Computed values

InSe (R-3m, No. 166); PBEsol+D3; volume: 28.1 Å³/atom